Simulation summary

| formula | symmetry | theory | net spin moment [μB/atom] |
|---|---|---|---|
| KV2Br6 | R3 | r2SCAN+U | 0.56 |
| CoPdGe2 | Pmc2_1 | DFT-r2SCAN | 0.00 |